tetragonal barium cobalt niobium oxide Ba2CoNbO6 (space group No. 139) by r2SCAN → heat of formation -2.71 eV per atom
rhombohedral intermetallic NiIr3Pt3Au3 (space group No. 166) by r2SCAN → heat of formation 0.15 eV per atom
Ag2Ta6N5 (space group P-3m1) by LDA → heat of formation -1.08 eV per atom
hexagonal iron gallium arsenide Fe4GaAs (space group No. 189) by r2SCAN → heat of formation 0.04 eV per atom
tetragonal aluminum tungsten oxide AlWO4 (space group No. 109) by r2SCAN → heat of formation -2.63 eV per atom
monoclinic SnPO4 (space group No. 14) by r2SCAN → heat of formation -2.13 eV per atom
monoclinic nickel iridium telluride Ni45IrTe32 (space group No. 6) by r2SCAN → heat of formation -0.15 eV per atom
orthorhombic intermetallic HfRu3 (space group No. 63) by r2SCAN → heat of formation -0.08 eV per atom
triclinic Rb22Zn5As10O (space group No. 2) by r²SCAN+rVV10 → heat of formation -0.58 eV per atom
Rb3Nd3SeS5 (space group P63) by r2SCAN → heat of formation -2.08 eV per atom
Rb2TiO3 (space group P-1) by r2SCAN → heat of formation -2.57 eV per atom
orthorhombic gadolinium iridium telluride Gd3Ir2Te (space group No. 31) by r²SCAN+rVV10 → heat of formation -1.04 eV per atom
tetragonal SrIr2SiAs (space group No. 123) by r2SCAN → heat of formation -0.84 eV per atom
triclinic U2V2O9(SeO4)2 (space group No. 2) by r²SCAN+rVV10 → heat of formation -2.09 eV per atom
rhombohedral indium hafnium sulfide InHf3S6 (space group No. 166) by r²SCAN+rVV10 → heat of formation -1.60 eV per atom
monoclinic K2Sc12Ge3P2S10 (space group No. 12) by r2SCAN → heat of formation -1.81 eV per atom